Computed values

Compound; Symmetry; Case; Method; Remark; Result
MgO; -; platinum dopant on a magnesium site, M_tot = 1 μ_B at q = -1, M_tot = 0 μ_B at q = -2; HSE06; -; "mass-weighted displacement ΔQ between charge states -1 and -2 12.39 amu^½ Å; peak atomic displacement for the -1/-2 charge-state pair 0.83 Å"
gas-phase protolysis TiCpCl3 + HI → TiCpCl2I + HCl; -; -; transition-state theory with Eckart tunneling on PW6B95-D3(BJ)//ωB97X-D3(BJ); the same calculation in ωB97M-V missed its lab check on rates; "log10 rate constant (cm3 molecule-1 s-1, 100 °C, high-P limit) -22.7; log10 rate constant (cm3 molecule-1 s-1, 200 °C, high-P limit) -20.9; log10 rate constant (cm3 molecule-1 s-1, 300 °C, high-P limit) -19.7; log10 rate constant (cm3 molecule-1 s-1, 400 °C, high-P limit) -18.9"
Cu; Fm-3m; Br atom adsorption on the (111) surface, unreconstructed vicinal (332) surface, close-packed B-type steps (triangular microfacet), terrace width 11.7 Å, one Br atom per 7.6 Å of step length; PBEsol; the same calculation in r2SCAN+rVV10 missed its lab check; "step binding energy (most stable step site vs. most stable terrace site, positive if the step is favored) 0.25 eV; change in step line energy upon Br segregation from the terrace to the step edge -33 meV/Å; log₁₀(θ_step/θ_terrace) for the most favorable step and terrace sites in the dilute Boltzmann limit at 25 °C 4.3; log₁₀(θ_step/θ_terrace) for the most favorable step and terrace sites in the dilute Boltzmann limit at 200 °C 2.7; log₁₀(θ_step/θ_terrace) for the most favorable step and terrace sites in the dilute Boltzmann limit at 400 °C 1.9"
ZnF2(110) with one added ZnF2 unit; -; reaction Zn(OCH3)* + F* + Si(CH3)3(OCH3)(g) → Zn(OCH3)2* + SiF(CH3)3(g) at the added Zn atom (originally bonded to 5 F), 1.65 nm² cell; r2SCAN+rVV10; not checked against measurements; reaction energy of ligand uptake -0.39 eV
Rh–(cyclic CCHCHCHCH) fragment on the Rh(100) surface; -; -; RPBE//rev-vdW-DF2; "the same calculation in rev-vdW-DF2 missed its lab check; an adsorbate's ring lies on the surface, and has nearly left its metal"; E_f [reference phases: Rh(s), CH4(g), H2(g)] 6.63 eV
bilayer of WSiGeN4 (N-Ge-N-W-N-Si-N from the bottom) on WSi2N4 in AbBcBbA CaAbAaC stacking; -; stacking listed bottom to top, anions in uppercase, layers strained to a common in-plane lattice constant; LDA; not checked against measurements; "E − E(AbBcBbA BcCaCcB) 5.63 meV per unit cell; interlayer distance between facing atomic planes 2.955 Å; electrostatic potential of the top vacuum region relative to the bottom one 442.3 mV; in-plane rigid-layer mode frequency 13.2 cm⁻¹; interlayer breathing mode of rigid layers 22.9 cm⁻¹"
hydroxylated α-Al2O3(0001), with 15.3 bridging OH per nm²; -; Al atom (bonded to 3 H and N, and to O of the surface) of intact adsorbed AlH3(NEtMe2), coverage 0.73 per nm²; HSE06 ΔSCF on r2SCAN+rVV10 geometries; "its lab check passed, but had no case like this; its calibration, in a metal, may not carry over"; EB(Al 2p3/2) (adsorbate-free surface E_vac = 0, calibrated to one experimental line) 77.31 eV
cell of 16 MgO formula units in the NaCl structure with 4 Be substituting for Mg; -; single special quasirandom structure, (111) film coherently strained to NbN, SG P1, pseudocubic a ≤ b ≤ c; r2SCAN+rVV10; "not checked against measurements; the rock-salt cell is probably only metastable; the rock-salt cell is far from its ideal form; for one orientation of the dopants; the film keeps a shear from its dopants' order; includes local shifts around the defects"; P_ionic from formal oxidation states 33.9 μC/cm²
bare monoclinic-phase ZrO2 (001) substrate; -; "C atom (in C2H5S; bonded to 3 H and C) of reacted EtSH (split into C2H5S (on Zr) and H (on O)), coverage = 0.93/nm2"; r2SCAN on r2SCAN+rVV10 geometries; "the surface is metastable, as it has a lower form; other products may be lower"; "initial-state Bader charge of C (no core hole) 0.07 e; net Bader charge of the core-ionized carbon atom, core-hole charge included -1.07 e; number of electrons gained by the adsorbate on core-hole formation from Bader analysis, which overestimates the charge transfer 0.17"
amorphous In-Zn oxide (In:Zn = 1:2); -; O atom (of those within 4 Å) whose 1s level changes most at interstitial H (charge -1); LAK on r2SCAN geometries; "such values missed their lab check; a learned potential made the glass; some sites may ionize in a larger cell; some sites aren't minima in HSE06; some sites include a lasting rearrangement of the glass; most sites probably have a lower form"; "28-site mean of the magnitude of C_Q = eQV_zz/h for O-17 2.84 MHz; min abs(C_Q) of ¹⁷O over 28 sites 1.05 MHz; 28-site maximum of the magnitude of C_Q = eQV_zz/h for O-17 5.68 MHz; ¹⁷O NQCC (C_Q) magnitude scatter (1σ, N = 28 sites) 1.23 MHz; site-averaged magnitude of C_Q for ¹⁷O coordinated to 2 In and 2 Zn (10 sites) 2.65 MHz; mean magnitude of the nuclear quadrupole coupling constant C_Q of ¹⁷O over the 3 sites bonded to 3 In 5.13 MHz"
a-In-Ga-O (cation ratio In:Ga = 1:1); -; O atom (neighbours Ga at 2.00 Å (which has 6 O), Ga at 2.01 Å (5 O), In at 2.09 Å (4 O), In at 2.36 Å (6 O)), no defects, quench #6, broadening = 1 eV, energy calibrated to expt. ZnO peak; LAK with a full core hole on r2SCAN geometries; "not checked against measurements; a learned potential made the glass"; "cross section at the 1st of 3 maxima in the O K-edge NEXAFS spectrum 0.98 Mb; O K-edge XAS intensity at the top of peak 2 of 3 (as a cross section) 0.95 Mb; O K-edge XAS peak height (absolute cross section, 3rd of 3 peaks) 0.48 Mb"
the gas-phase protolysis InCp + HBr → InBr + CpH; -; -; r2SCAN-D4//ωB97X-D3(BJ); -; enthalpy of reaction at 298 K -39.1 kJ/mol
sublimation Ga2(C6H14NO)2(Me)4(s) → Ga2(C6H14NO)2(Me)4(g) (C6H14NO has SMILES CC(C)N([O-])C(C)C); -; molecular crystal, P-1, Z = 1 per primitive cell, hypothetical packing taken from the Al analogue; PBE0-D4//rev-vdW-DF2; the same calculation in rev-vdW-DF2 missed its lab check on differences between like compounds; "sublimation energy excluding zero-point and thermal contributions 110.3 kJ/mol; latent heat of sublimation at 298 K 107.3 kJ/mol; D4 dispersion correction to the static sublimation energy 129.0 kJ/mol"
Zn2SiO4 with an amorphous structure; -; reaction Zn-O + HCl → Zn-Cl + H-O of one molecule with one Zn-O bond, one typical reaction site, bond length 1.95 Å, first shell of the attacked Zn: 4 O, of the leaving O: 1 Si and 2 Zn at 109° and 135° to the bond; PBE0-D3(BJ) on r2SCAN+rVV10 geometries; "the same calculation in r2SCAN+rVV10 missed its lab check on reaction energies; a learned potential made the glass; other bonds change too; the search is unsure in glasses with a metal; the molecule falls apart with no barrier"; energy of the product minus that of the free molecule plus the empty glass 0.81 eV
N vacancy near the Si2N2O-on-Si(001) interface after F addition to the defect; -; 0.2 Å from interface 1 on the Si side; r2SCAN; "one site in one model; not checked against measurements"; "passivation energy E_pass vs. molecular F2 (EF = Ev + Eg/2 of Si, exothermic if negative) -4.35 eV; reaction energy ΔE of defect + HF → passivated defect + 1/2 H2 (Fermi level at Si midgap, negative when exothermic) -1.54 eV"
TiN(100) (clean surface); -; "surface Ti atom (bonded to 5 N, and to O of the adsorbate; 0.2 Å above the adsorbate-free surface's top heavy atom) beside the adsorbed product of the step MeOH → OMe* + H* (MeOH dissociates at a bond to H), coverage = 0.86/nm2"; PBEsol ΔSCF on r2SCAN+rVV10 geometries; "its lab check passed, but had no case like this; the program warned about the relaxation's electronic state; its calibration, in a metal, may not carry over; the product may have lower forms"; BE(Ti 2p3/2) relative to the Fermi edge with single-line experimental calibration 455.50 eV
Ge; -; substitutional sulfur complexed with the oxygen interstitial, at the measured lattice, charge +1, spin 1/2, about C1 symmetry, nucleus: Ge with 4 Ge at 2.43 to 2.45 Å, 2.43 Å from the atom with the most spin; DD-PBE0 on HSE06 geometries; "rough, as it's sensitive to the k-mesh; the isotropic part lacks core polarization"; "isotropic ⁷³Ge hyperfine constant -8.12 MHz; ⁷³Ge axial hyperfine parameter b (defined by A∥ = a + 2b) -1.25 MHz"
near-interface V_N–F defect in the Al2O3/GaN(0001) stack; -; 0.9 Å from the Al2O3/N-face GaN(000-1) interface (interface 2), on the GaN side; HISS; "one site in one model; the same calculation in HSE06 missed its lab check"; energy of the +2/0 transition level relative to the valence-band edge of GaN 3.21 eV
4H polytype of SiC (P6₃mc) with vanadium substituted for 2.78% of its carbon atoms (1.3×10²¹ dopants per cm³); -; neutral dopants in a periodic supercell, hexagonal site with 4 Si neighbours, lattice fixed at the undoped host's r2SCAN values, site symmetry m, without spin-orbit coupling; HSE06 on r2SCAN geometries; "not checked against measurements; another form is close in energy, and other methods may prefer it"; "calculated mean energy of the fourth-lowest majority-spin impurity band in the gap (above the valence band edge) 1.51 eV; calculated bottom of the fourth-lowest majority-spin impurity band in the gap (above the valence band edge) 1.43 eV; calculated top of the fourth-lowest majority-spin impurity band in the gap (above the valence band edge) 1.56 eV; filling of the fourth-lowest majority-spin impurity band in the gap 100 %; share on V of the fourth-lowest majority-spin impurity band in the gap 62 %; share on V's neighbors of the fourth-lowest majority-spin impurity band in the gap 11 %"
reactant complex of the gas-phase abstraction Sc(Me-amd)Cp2 + H → Sc(CH3NC(CH3)NCH2)Cp2 + H2; -; "doublet; Me-amd: N,N'-dimethylacetamidinate"; ωB97X-D3(BJ); -; "d(C–H) for the bond broken by the reaction 1.10 Å; C–H Mayer BO (bond cleaved in the reaction) 0.96; H–H distance (bond formed in the reaction) 3.30 Å; Mayer bond index for the H-H bond formed by the reaction 0.00"
wurtzite BeO; P63mc; boron dopant on a beryllium site complexed with a boron dopant on a beryllium site, charge -2, C1 symmetry, local vibrational mode: the highest of 2, shared by the defect's B and B; HSE06 at r2SCAN's lattice; its lab check passed, but had no case like this; ω_harm 1437 cm⁻¹
B_Si associated with H near the interface between SiO2 and Si(001), model 2; -; 2.8 Å from interface 1 on the Si side; HSE06; one site in one model; total spin moment in charge state -2 0.00 μ_B
HfO2/SiO2 on Si(001); -; "O atom (bonded to 1 Si at 1.66 Å and 2 Hf at 2.11 to 2.28 Å; 4.7 Å from the defect's centre; 0.4 Å into the amorphous SiO2 from the SiO2/HfO2 interface nearest the channel's upper face) at an O vacancy (charge 0; 0.5 Å into the amorphous SiO2 from the SiO2/HfO2 interface nearest the channel's upper face) in a stack"; r2SCAN ΔSCF on HSE06 geometries; "atoms' shifts narrowly missed their lab check; one small model of the interface; a final state kept from drawing electrons into an empty level"; EB(O 1s, with defect) − EB(O 1s, same atom without defect) 1.17 eV
ordered Hf0.5Zr0.5O2; Pc; gold dopant on a hafnium site, polar orthorhombic phase, Hf and Zr in alternate (001) planes, charge -2, spin 1/2, about C1 symmetry, nucleus: Zr with 7 O at 2.05 to 2.23 Å, 3.44 Å from the atom with the most spin; PBEsol on HSE06 geometries; "hardly checked against measurements for such a metal; the isotropic part lacks core polarization"; anisotropic component (A∥ − A_iso)/2 of the ⁹¹Zr hyperfine tensor -0.27 MHz
dehydrated amorphous SiO2 with strained, exposed Si sites and 1.4 free OH/nm²; -; "C atom (bonded to 2 H, O and C; one of 4 alike) of intact adsorbed Si(OEt)4, coverage = 0.69/nm2"; r2SCAN on r2SCAN+rVV10 geometries; "one small patch, and a learned potential made the glass; the surface is metastable, as it has a lower form; at best metastable, as a reacted form is lower"; "initial-state Bader charge of C (no core hole) 0.49 e; net Bader charge of the core-ionized carbon atom, core-hole charge included -0.58 e; number of electrons gained by the adsorbate on core-hole formation from Bader analysis, which overestimates the charge transfer 0.07; full span of initial-state C 1s XPS shifts within the set of like atoms (highest − lowest) 0.43 eV"
gas-phase ligand exchange Rh(acac)(cod) + SiH(CH3)3 → RhH(cod) + Si(CH3)3(OC(CH3)(CHC(CH3)(O))); -; acac: acetylacetonate, cod: 1,5-cyclooctadiene; transition-state theory with Eckart tunneling on r2SCAN-D4//ωB97X-D3(BJ); not checked against measurements; "log10 rate constant (cm3 molecule-1 s-1, 100 °C, high-P limit) -28.5; log10 rate constant (cm3 molecule-1 s-1, 200 °C, high-P limit) -25.8; log10 rate constant (cm3 molecule-1 s-1, 300 °C, high-P limit) -24.0; log10 rate constant (cm3 molecule-1 s-1, 400 °C, high-P limit) -22.8"
non-crystalline In–Ga–Zn oxide with [In]:[Ga]:[Zn] = 1:4:1; -; "Ga atom (neighbours O at 1.88, 1.89, 2.02 and 2.06 Å; H at 1.66 Å; nearest metal Zn at 3.04 Å; 1.66 Å from the defect) at interstitial H (charge -1; as H on metal; nearest metals Ga at 1.7 Å, Ga at 1.8 Å, Ga at 2.6 Å, Zn at 2.7 Å and In at 3.1 Å)"; HSE06 ΔSCF on r2SCAN geometries; "not checked against measurements; a learned potential made the glass; usually not the lowest form at this charge; without the cell's charged background, about 0.2 eV higher per unit of positive charge"; Ga 2p core-level shift (CLS) from the mean Ga binding energy in the pristine film -0.03 eV
glassy Ga2O3; -; "O atom (bonded to 3 Ga; 2.64 Å from the defect) at interstitial H (charge -1; as H on metal; nearest metals Ga at 1.6 Å, Ga at 2.0 Å, Ga at 3.1 Å, Ga at 3.6 Å and Ga at 3.6 Å)"; HSE06 on r2SCAN geometries; "such values missed their lab check; a learned potential made the glass; usually not the lowest form at this charge"; ¹⁷O C_Q 6.25 MHz
HfO2:Sc (Pca2₁, 12.5% cation-site substitution, 3.12% of O sites vacant for charge balance); -; 0% biaxially strained (001) film, disorder represented by a single Hf28Sc4O62 SQS, concerted polarization flip via Pbcm as the oxygens pass between cations from one side of their plane to the other; PBEsol; "the same calculation in r2SCAN+rVV10 missed its lab check; real films switch at far lower fields"; "theoretical intrinsic coercivity from the steepest slope of the polarization-reversal path, forward 16.4 MV/cm; Ec (intrinsic, max. path slope, backward) 16.5 MV/cm"
GaN; -; arsenic dopant on a nitrogen site complexed with a zinc dopant on a gallium site, charge 0, spin 1/2, about Cs symmetry, nucleus: Ga with 4 N at 1.93 to 1.97 Å, 3.24 Å from the atom with the most spin; r2SCAN on HSE06 geometries; -; "CQ(⁶⁹Ga) -8.04 MHz; Voronoi spin population of the atom -0.001 electrons"
gas-phase reaction Ta(OH)3Cl2 + H2O → Ta(OH)4Cl + HCl; -; -; PW6B95-D3(BJ)//ωB97X-D3(BJ); "the same calculation in ωB97M-V missed its lab check on activation energies; the saddle lies below the separated products"; ΔH‡ (298 K, singlet path, vs. separated reactants) 6.0 kJ/mol
gaseous RuEt(CO)2; -; name: dicarbonyl(ethyl)ruthenium; binary-encounter-Bethe (BEB) theory on G0W0 levels//ωB97X-D3(BJ); not checked against measurements; "peak value of the total electron ionisation cross-section Q_ion 18.9 Å²; energy of the electron-impact ionisation cross-section maximum 79 eV"